Calculated properties

formula & space group & case & functional & remark & result \\
\hline
Y2NiAg2 & I4/mmm & - & r²SCAN & - & shear modulus of elasticity 30 GPa; elastic modulus (E) 80 GPa \\
Fe₂Mn₄Nb₃HfSi₂ & Cm, monoclinic & - & r²SCAN & - & shear modulus of elasticity 113 GPa; elastic modulus (E) 278 GPa \\
InHgAuPt₃ & C2/m, monoclinic & - & r²SCAN & - & computed band gap 0.00 eV \\
yttrium(III) selenide & Fddd, orthorhombic & - & r²SCAN & - & net magnetic moment μ 0.00 μB per atom \\
Hf₅O₉S & P2₁/c, monoclinic & - & HSE06 & - & computed smallest direct band-gap energy Eg,dir 2.15 eV \\
Cs2Zr10Se15 & P321 & - & r²SCAN & - & volumetric mass density 5.55 g/cm3; signed distance to the hull of all other phases (positive above) 88 meV per atom; cohesive energy of the solid 5.09 eV atom⁻¹; DOS(EF) 0.47 per eV per atom \\
ErZn2 & Imma & - & r²SCAN & - & area-averaged γ of the equilibrium crystal shape (ECS) 1.29 J/m²; percentage area of the main crystallographic form in the equilibrium habit 37 %; equilibrium crystal shape (ECS) flatness 1.16; elongation of the equilibrium morphology 1.09; Wulff shape sphericity Ψ 0.94; formation energy of a 5 nm nanoparticle -0.259 eV atom⁻¹ \\
SnPtCoMn & P4₂/mmc, tetragonal & - & r²SCAN & - & maximum on-site magnetic moment 3.87 μB; volume magnetization μ0M 1.05 T; abs(P(EF)) 35 %; ferromagnetic stabilization energy relative to the lowest competing magnetic order 98 meV per magnetic atom \\
Lu2MgHfN4 & I4/mmm & (100) surface & r²SCAN & - & surface energy γ 1.25 J/m² \\
CsRaBiTeO6 & P42/mmc & - & r²SCAN & - & volumetric mass density 8.18 g/cm3; cohesive energy of the solid 4.11 eV atom⁻¹ \\
NiAs-type platinum monobismuthide & P6₃/mmc, hexagonal & (112̄0) face, sites: 2 & RPA, on RPBE's structures & - & ΔE_ads of CO at the RPA level -0.74 eV \\
titanium dioxide & P2₁/m, monoclinic & He interstitial (Heᵢ) & r²SCAN & - & binding energy of a single interstitial He atom -0.64 eV; effective volume of one added helium atom 15.0 Å3; change in total magnetic moment of the cell on adding one He atom 0.00 μB \\
Zr₂Sc₂LuCsN₆ & P3̄m1, trigonal & - & r²SCAN & - & computed band gap 0.00 eV \\
Sr2LaTe3 & I4/mmm & (001) surface & r²SCAN & - & surface energy γ 0.33 J/m² \\
ScBiO₄ & I4₁md, tetragonal & - & HSE06 & - & computed band gap 1.40 eV \\
Bi₃Ca₂Sr₂K₃F₂₀ & I4₁/amd, tetragonal & - & r²SCAN & - & net magnetic moment μ 0.00 μB per atom \\
BiSc3Ge6Se12 & C2/m & - & r²SCAN+rVV10 & - & net magnetic moment μ 0.00 μB per atom \\
Y₃LaN₄ & P4/nmm, tetragonal & - & r²SCAN & - & volumetric mass density 6.09 g/cm3; signed distance to the hull of all other phases (positive above) 39 meV per atom; cohesive energy of the solid 6.24 eV atom⁻¹ \\
Mg2AlO2N & I4/mmm & - & r²SCAN & - & shear modulus of elasticity 163 GPa; elastic modulus (E) 383 GPa \\
NiCuTe & P4/nmm, tetragonal & (001) face & the study of adsorption in HSE06+D4 (starting from r²SCAN's structures) & - & ΔE_H* (HSE06+D4) 0.74 eV; HSE06-D4 adsorption energy of CO -0.88 eV; E_ads(H) − E_ads(CO) (HSE06+D4) 1.62 eV \\
PtBa₃O₄ & P1̄, triclinic & - & r²SCAN & - & shear modulus of elasticity 40 GPa; elastic modulus (E) 105 GPa \\
AgPSF₂ & P2₁/c, monoclinic & - & r²SCAN & - & net magnetic moment μ 0.00 μB per atom \\
Pb₅TlCs₆Br₁₈ & P1̄, triclinic & (012) face & r²SCAN+rVV10 & perhaps lowered by a distortion & surface energy γ 0.26 J/m² \\
AlGe2AsO8 & C2/c & - & r²SCAN+rVV10 & - & net magnetic moment μ 0.00 μB per atom \\